DFT results

An O atom (bonded to 2 Ga; 3.88 Å from the defect) at interstitial H (charge -1; as H on metal; nearest metals Ga at 1.5 Å, Ga at 2.6 Å, Ga at 3.4 Å, Ga at 3.4 Å and Ga at 3.5 Å) in am-Ga2O3 was studied in LAK on r²SCAN geometries (remark: such values missed their lab check; a learned potential made the glass; usually not the lowest form at this charge), where its oxygen-17 quadrupolar coupling C_Q equals -6.18 MHz.

Within HSE06 on r²SCAN geometries, an O atom (bonded to 1 Ga and 3 Zn; 2.76 Å from the defect) at an O vacancy holding two H (charge 0; as two H on metals; the missing O was bonded to 1 Ga and 3 Zn; nearest metals Ga at 1.6 Å, Zn at 2.1 Å, Zn at 2.2 Å, Zn at 2.7 Å and Zn at 3.4 Å) in amorphous In-Ga-Zn oxide (In:Ga:Zn = 1:3:6) (remark: such values missed their lab check; a learned potential made the glass) is found to have an oxygen-17 quadrupolar coupling C_Q of 2.71 MHz.

An O atom (bonded to 4 Ga; 2.79 Å from the defect) at an O vacancy (charge 0; the missing O was bonded to 3 Ga; nearest metals Ga at 1.5 Å, Ga at 1.5 Å, Ga at 2.4 Å, Ga at 2.9 Å and Ga at 3.3 Å) in a-GaZnO (Ga:Zn = 5:1) was studied in HSE06 on r²SCAN geometries (remark: such values missed their lab check; a learned potential made the glass), where its oxygen-17 quadrupolar coupling C_Q equals -2.46 MHz.

Within r²SCAN, an O atom (bonded to 1 Ga and 2 Zn at 1.87 to 1.96 Å) in a-GaZnO (Ga:Zn = 2:1) (defect-free, quenched sample 8) (remark: such values missed their lab check; a learned potential made the glass; the sign means little, as η is near 1) is found to have an oxygen-17 quadrupolar coupling C_Q of -3.81 MHz and an EFG asymmetry parameter η of 0.91.

Within HSE06 on r²SCAN geometries, an O atom (bonded to 1 In, 1 Ga and 1 Zn; 2.82 Å from the defect) at an O vacancy holding one H (charge +1; as H on metal; the missing O was bonded to 3 Ga; nearest metals Ga at 1.8 Å, Ga at 2.0 Å, Ga at 2.5 Å, Ga at 3.4 Å and In at 3.6 Å) in amorphous InGaZnO_x (In/Ga/Zn molar ratio 1/4/1) (remark: such values missed their lab check; a learned potential made the glass) is found to have an oxygen-17 quadrupolar coupling C_Q of 5.84 MHz.

An O atom (bonded to 1 In and 2 Ga; 3.07 Å from the defect) at an O vacancy holding two H (charge +2; as one H on metal and a hydroxyl; the missing O was bonded to 2 In, 1 Ga and 1 Zn; nearest metals Zn at 1.8 Å, Ga at 1.9 Å, In at 2.8 Å, In at 2.8 Å and In at 3.2 Å) in amorphous In-Ga-Zn oxide (In:Ga:Zn = 3:2:1) was studied in HSE06 on r²SCAN geometries (remark: such values missed their lab check; a learned potential made the glass), where its oxygen-17 quadrupolar coupling C_Q equals 6.54 MHz.

An O atom (bonded to 4 In; 3.61 Å from the defect) at interstitial H (charge +1; as a hydroxyl; nearest metals In at 2.4 Å, In at 2.4 Å, In at 2.5 Å, In at 2.7 Å and In at 3.5 Å) in am-In2O3 was studied in r²SCAN (remark: such values missed their lab check; a learned potential made the glass; the structure isn't a minimum in HSE06), where its oxygen-17 quadrupolar coupling C_Q equals -1.35 MHz and its EFG asymmetry parameter η equals 0.24.

Within HSE06 on r²SCAN geometries, an O atom (bonded to 3 Ga; 3.85 Å from the defect) at interstitial H (charge -1; as a hydroxyl; nearest metals Ga at 2.3 Å, Ga at 2.5 Å, Ga at 2.6 Å, Ga at 2.7 Å and Ga at 2.7 Å) in amorphous In-Ga oxide (In:Ga = 1:5) (remark: such values missed their lab check; a learned potential made the glass; metals trap two of the electrons, and in HSE06 such forms are almost never as stable as charge +1; includes a lasting rearrangement of the glass) is found to have an oxygen-17 quadrupolar coupling C_Q of 4.69 MHz.